formula & symmetry & system & method & remark & initial-state Ca 2p core-level binding-energy shift relative to the perfect crystal, averaged over 2 atoms 2.1 Å from the defect center [eV] & initial-state F 1s core-level binding-energy shift relative to the perfect crystal, averaged over 8 atoms 3.1 Å from the defect center [eV] & initial-state Ca 2p core-level binding-energy shift relative to the perfect crystal, averaged over 2 atoms 3.2 Å from the defect center [eV] & initial-state Ca 2p core-level binding-energy shift relative to the perfect crystal, averaged over 2 atoms 3.3 Å from the defect center [eV] & initial-state F 1s core-level binding-energy shift relative to the perfect crystal, averaged over 2 atoms 3.9 Å from the defect center [eV] \\
\hline
calcium fluoride & No. 225 & (O$_\text{F}$ + O$_\text{F}$) complex, charge state 0 & r²SCAN & such values missed their lab check, which had only other elements & -0.70 & -0.01 & 0.15 & 0.15 & 0.18 \\